DFT results

Calculations on CoSnAs2O6 (I-42d) with r2SCAN+U yield a calculated E_g^dir of 3.48 eV. Calculations on HfIBr2 (Amm2) with HSEsol yield a calculated E_g^dir of 1.05 eV and a density of 5.38 g/cm³. Calculations on vaterite CaCO3 (Ama2 model) with HSE06 hybrid DFT yield a calculated E_g^dir of 7.03 eV. As measured, Ga2O3 (R-3c) has a smallest direct gap of 5.3 eV (α (corundum)) and a density of 6.44 g/cm³ (corundum, calculated from unit cell). With HSE06 hybrid DFT, we obtain for α-Ga2O3 (R-3c) a calculated E_g^dir of 4.89 eV, a density of 6.47 g/cm³ and an energy relative to competing phases of 28 meV per atom. Calculations on CuNi2O3 (C2/m) with r2SCAN+U yield a calculated E_g^dir of 1.48 eV. Calculations on Lu3BiO6 (R-3) with HSE06 hybrid DFT yield a calculated E_g^dir of 3.80 eV. Calculations on Li3SrReN3 (R-3) with HSE06 hybrid DFT yield a calculated E_g^dir of 1.90 eV. Calculations on Cs2Au2SnS4 (Fddd) with HSE06 hybrid DFT yield a calculated E_g^dir of 3.18 eV.